Computed values

Q: What does CHGNet 0.3.0 (machine-learned potential) give for Cr3Si-type Nb3Al (-3% biaxial strain in the (001) plane)?
A: The E_strain is 30.97 meV per atom and the mean in-plane stress σ∥ (positive = tensile) is -9.371 GPa.

Q: What does SevenNet-0 (machine-learned potential) give for a sheet of Te2 W1 (-1.6% biaxial strain in its plane)?
A: The E_strain is 4.187 meV per atom and the average in-plane stress (tensile positive) is -1.183 N/m.

Task: estimate the DFT-PBE result for Pb1 S2 (No. 140) (+1% biaxial strain in the (100) plane, other dimensions held).
Answer: E_strain 1.614 meV per atom and mean in-plane stress σ∥ (positive = tensile) 1.025 GPa

Task: estimate the PET-OMAD-S (machine-learned potential) result for Ba1 O6 Pb1 Zr2 (No. 107) (-1.6% biaxial strain in the (001) plane).
Answer: E_strain 6.157 meV per atom and mean in-plane stress σ∥ (positive = tensile) -4.171 GPa

Q: What does PBE+D3(BJ) give for Se8 Ta1 Ti1 Zr2 (No. 12) (+0.75% biaxial strain in the (100) plane)?
A: The E_strain is 0.933 meV per atom and the mean in-plane stress σ∥ (positive = tensile) is 0.925 GPa.

Task: estimate the DFT-PBE result for Br1 N1 Zn2 (No. 62) (+1.2% biaxial strain in the (100) plane).
Answer: E_strain 1.522 meV per atom and mean in-plane stress σ∥ (positive = tensile) 1.099 GPa

Q: What does DFT-PBEsol give for a sheet of Mg1 O4 Sn3 (+1.5% biaxial strain in its plane)?
A: The E_strain is 3.843 meV per atom and the average in-plane stress (tensile positive) is 1.173 N/m.

Q: What does Stillinger-Weber (force field) give for Cd1 Hg1 S1 Se1 (No. 160) (-3% biaxial strain in the (0001) plane, other dimensions held)?
A: The E_strain is 22.09 meV per atom and the mean in-plane stress σ∥ (positive = tensile) is -4.709 GPa.

Task: estimate the MACE-MPA-0 (machine-learned potential) result for Fe7Co3Pd3Ni (P4mm) (+3.6% biaxial strain in the (001) plane).
Answer: E_strain 9.257 meV per atom and mean in-plane stress σ∥ (positive = tensile) 3.298 GPa

Task: estimate the DFT (LDA) result for In4Se3S (Pm-3m) (+3% uniaxial strain along [111]) (remark: doubtful).
Answer: E_strain 2.069 meV per atom

Q: What does Stillinger-Weber (force field) give for Cd4 Hg4 S7 Se1 (No. 6) (+1% biaxial strain in the (001) plane, other dimensions held)?
A: The E_strain is 2.289 meV per atom and the mean in-plane stress σ∥ (positive = tensile) is 1.423 GPa.

Task: estimate the DFT-PBEsol result for Ge2 Pb1 Si1 (No. 156) (-0.8% uniaxial strain along [1-100]).
Answer: E_strain 0.494 meV per atom and uniaxial tensile stress (negative in compression) -0.668 GPa

Q: What does optB88-vdW give for Al1 As1 Ga1 Sb1 (No. 156) (-1% biaxial strain in the (0001) plane)?
A: The E_strain is 2.142 meV per atom and the mean in-plane stress σ∥ (positive = tensile) is -1.313 GPa.

Q: What does CHGNet 0.3.0 (machine-learned potential) give for Re2WMoO12 (P4mm) (-0.8% biaxial strain in the (001) plane)?
A: The E_strain is 2.847 meV per atom and the mean in-plane stress σ∥ (positive = tensile) is -4.070 GPa.

Task: estimate the MACE-MPA-0+D3(BJ) (machine-learned potential) result for Ga3 In1 S2 Se2 (No. 156) (+1.5% uniaxial strain along [1-100]).
Answer: E_strain 1.293 meV per atom and uniaxial tensile stress (negative in compression) 1.109 GPa

Task: estimate the SevenNet-l3i5 (machine-learned potential) result for CdZn2In2O6 (R3m) (+1.6% biaxial strain in the (11-20) plane).
Answer: E_strain 3.568 meV per atom and mean in-plane stress σ∥ (positive = tensile) 2.561 GPa

Task: estimate the DFT-PBEsol result for Co6 Ge3 Si3 Zr1 (No. 187) (+1% biaxial strain in the (0001) plane).
Answer: E_strain 2.851 meV per atom and mean in-plane stress σ∥ (positive = tensile) 3.646 GPa

Q: What does DFT-PBEsol give for Sn3SiGe4 (Cm) (+0.5% biaxial strain in the (001) plane)?
A: The E_strain is 0.382 meV per atom and the mean in-plane stress σ∥ (positive = tensile) is 0.481 GPa.

Task: estimate the PET-OMAD-S+D3(BJ) (machine-learned potential) result for S1 Se1 W1 (No. 8) (+2% biaxial strain in the (001) plane).
Answer: E_strain 12.20 meV per atom and mean in-plane stress σ∥ (positive = tensile) 5.391 GPa

Task: estimate the PET-OMAD-S (machine-learned potential) result for As2 Ni1 Sn1 (No. 160) (-2% uniaxial strain along [11-20]).
Answer: E_strain 1.281 meV per atom and uniaxial tensile stress (negative in compression) -0.929 GPa

Q: What does Vashishta (force field) give for O2 Si1 (No. 119) (-1.5% biaxial strain in the (100) plane)?
A: The E_strain is 1.488 meV per atom and the mean in-plane stress σ∥ (positive = tensile) is -0.786 GPa.

Task: estimate the PET-OMat-S (machine-learned potential) result for Co4 Nb1 Ta1 (No. 216) (-2.4% uniaxial strain along [001]).
Answer: E_strain 5.953 meV per atom and uniaxial tensile stress (negative in compression) -6.271 GPa

Task: estimate the SevenNet-l3i5 (machine-learned potential) result for Cu4 Ga3 In1 O8 (No. 164) (-3% biaxial strain in the (0001) plane).
Answer: E_strain 15.99 meV per atom and mean in-plane stress σ∥ (positive = tensile) -7.412 GPa

Task: estimate the DFT (LDA) result for Te1 Zn1 (No. 181) (+2.25% biaxial strain in the (0001) plane, other dimensions held).
Answer: E_strain 9.754 meV per atom and mean in-plane stress σ∥ (positive = tensile) 2.674 GPa